Simulation summary

Formula	Space group	Case	Method	Remark	Result	experiment
Ag2CuSn	Pmm2, #25	+1% strain along [001], no Poisson relaxation	r²SCAN	-	mean nearest-neighbour distance 2.849 angstrom; shortest center-to-vertex distance in the Cu coordination polyhedron 2.838 angstrom; longest Cu–X distance (X = first-shell neighbor) 3.007 angstrom	-
RuNiSi4	R-3m, #166	external pressure of 7.5 GPa	GGA-PBEsol	-	volumetric change -4.019 %	-
LaOs4Bi12	Im-3, #204	-	LAK	-	electronic density of states near the Fermi level (within about 0.4 eV) 0.339 states/eV per atom	-
Mg2Co3Pt3C2	P-4m2, #115	-	WC	doubtful: it includes the strain energy of another functional's geometry	E_f -0.1 eV atom⁻¹	-
Cu6AlGe	Pmm2, #25	-	GGA-PBEsol	-	electronic density of states near the Fermi level (within about 0.2 eV) 0.278 states/eV per atom	-
ordered Zr0.75Hf0.25O2	P-4m2, #115	(001) plane strained biaxially by -1%	GGA-PBE	-	electron band mass 0.87 m0	-
willemite-II silicon nitride	-	-	GGA-PBEsol	-	lowest ω_opt(Γ) (< 0 if imaginary) 272.7 cm^-1; average high-frequency dielectric constant 4.735; polarization-averaged long-wavelength refractive index 2.176; double refraction (ne − no) 0.000	Si3N4 (amorphous): electronic permittivity 4.2; Si3N4 (amorphous, noncrystalline): refractive index 2.022 (at 619.9 nm)
ordered Hf0.75Ti0.25N	Pm-3m, #221	-	SevenNet-l3i5 (machine-learned potential)	-	Hill-averaged shear modulus GH 125.0 GPa; Hill Young's modulus EH 325.2 GPa; elastic stiffness c11 508.1 GPa; elastic stiffness c12 154.2 GPa; elastic stiffness c44 98.77 GPa; isotropic Poisson ratio (VRH) 0.301	-
Pb5STe4	I4/mmm	at 4 GPa	GGA-PBEsol	-	volumetric change -7.068 %	-
ordered SrTi0.5Hf0.5O3	P4/mmm, #123	external pressure of 6 GPa	GGA-PBE	-	volume per atom 13 A^3/atom	-
NiCu2	Fm-3m, #225	-	GGA-PBE	-	volume per atom 14 A^3/atom	-
CuBiSe2	P3m1, #156	-	GGA-PBE	doubtful	mean Fermi speed 3.761 10⁵ m/s	-